Calculated properties

Crystal & Case & Method & Remark & Result \\
\hline
oxygen vacancy near the a-HfO2/a-InGa3Zn2O8 interface & at a depth of 1.4 Å in amorphous InGa3Zn2O8 from interface 1, with 2 Ga and 1 Hf nearest neighbors & TASK & one site in one model; one charge is only metastable; includes a wider rearrangement of the stack; not converged with the cell's size; a lower structure may be missing; the same calculation in HSE06 missed its lab check & +2/+1 trap level above the valence band edge of amorphous InGa3Zn2O8 3.71 eV \\
SiH3Cl* → SiH3* + Cl* step on the Si-terminated RhSi(011) slab (MnP prototype, axes b < a < c) & - & RPBE//rev-vdW-DF2 & the saddle is mainly another motion than the bond's breaking & activation barrier relative to the adsorbed reactant 0.04 eV; energy of the activated complex relative to the reactant in the gas phase 0.12 eV \\
the reaction Al(N(CH3)2)3* + Ti(CH3)Cl3* → Al(N(CH3)2)3Cl* + Ti(CH3)Cl2* on Al-terminated γ-TiAl(110) & - & r2SCAN+rVV10//rev-vdW-DF2 & this method puts whole depositions too far uphill; the energy of spin polarization is rev-vdW-DF2's; the slab's lower magnetic state isn't used & reaction energy E_rxn, non-interacting separate adsorbates 0.42 eV \\
junction in which an hcp titanium (0001) film of 7 atomic planes joins two bcc tungsten (110) surfaces & bottom-to-top order, commensurate at 15:14:15 surface unit cells, ≤1.3% strain, close-packed directions aligned & GGA-PBEsol & the same calculation in r2SCAN missed its lab check; an idealized interface & W_ad of the Ti/upper W interface 5.39 J m⁻² \\
TS1 for cleavage of the Si–N bond of Si(NH2)F2–NH2 (silicon nitride cluster model) by aqueous H3PO4 & 3 further explicit waters, etchant at 1 mol/L, associative path; at this point: Si-O forms and H transfer & ωB97M-V/SMD//B3LYP-D4 & - & Si(central)–N(leaving) Wiberg index 0.91; net atomic charge of the silicon centre from intrinsic atomic orbitals 2.00 e; partial charge on the leaving nitrogen from intrinsic atomic orbital analysis -1.06 e; Si-O Wiberg bond order (forming bond) 0.04 \\
the fourth intermediate in the aqueous cleavage of the Si-O bond of SiF3-OSiH3 (a cluster model of SiO2) by water (helped by NH3) & 3 further explicit waters, etchant at 1 mol/L, associative path; at this point: adduct & ωB97M-V/SMD//B3LYP-D4 & - & Si(central)–O(leaving) Wiberg index 0.31; net atomic charge of the silicon centre from intrinsic atomic orbitals 1.94 e; partial charge on the leaving oxygen from intrinsic atomic orbital analysis -0.84 e \\
pristine Co(0001) & bis(cyclopentadienyl)dihydridomolybdenum adsorbed, 0.84 nm² periodic slab model & rev-vdW-DF2//r2SCAN+rVV10 & this method missed its lab check on desorption; crowded by its periodic images; the adsorbed molecule has a nearly broken bond & E_ads of the molecule (negative = bound) -2.06 eV \\
wurtzite GaN alloyed with La at 16.7% of the cation sites & zero stress, single Ga40La8N48 SQS, monodomain state & HSE & the same calculation in r2SCAN+rVV10 missed its lab check & d33 piezoelectric coefficient 4.9 pm/V; d31 piezoelectric coefficient -2.6 pm/V; d15 piezoelectric coefficient -6.0 pm/V; effective piezoelectric coefficient d33,f of a clamped film along c 3.11 pm/V \\
Rh(MeCp)(chd) adsorbed on Rh(211) & chd: 1,3-cyclohexadiene & RPBE//rev-vdW-DF2 & the same calculation in rev-vdW-DF2 missed its lab check & adsorption energy (negative values indicate binding) -0.07 eV; formation energy (reference species: Rh(s), CH4(g), H2(g)) 14.52 eV \\
transition state of the gas-phase oxidative addition Pt(CH3)2(cod) + SiH2Cl2 → PtH(SiHCl2)(CH3)2(cod) & singlet path; cod: 1,5-cyclooctadiene & ωB97X-D3(BJ) & - & r(Si–H) for the bond being broken 1.56 Å; Mayer bond order (MBO) of the Si–H bond being broken 0.74; forming Pt–Si bond length 2.61 Å; MBO of the forming Pt–Si bond 0.36; forming Pt–H bond length 1.82 Å; MBO of the forming Pt–H bond 0.21 \\
amorphous phase of Si2N2O & one Kr atom, at one cell's bottleneck, in a ring of 6 Si, 2 N and 4 O atoms, centred 1.98 Å from the nearest atom of the undisturbed glass, closest contact Kr to N 2.44 Å, at the transition state & r2SCAN+rVV10 & a learned potential made the glass & krypton partial charge from Bader analysis 0.01 e; maximum displacement d_max of any glass atom 0.53 Å; host strain energy 1.98 eV \\
disordered RuO2 on Ru(0001) with an OH density of 3.8 nm⁻² (ruthenium native-oxide model) & MoCl5 adsorbed on a full inhibitor layer of bis(dimethylamino)dimethylsilane (bound by SiMe2(NMe2)2 + H* → SiC4H12N* + C2H7N; 1.9 per nm²), less one molecule per cell,, supercell area 1.57 nm², p_gas = 10 Pa & transition-state theory on rev-vdW-DF2//r2SCAN+rVV10 & not checked against measurements; its electronic state is in doubt; one patch of a glass that a learned potential made; with estimated vibrations & log₁₀ of the equilibrium fractional surface coverage of the undissociated molecule at 400 °C, reactions excluded 0.0 \\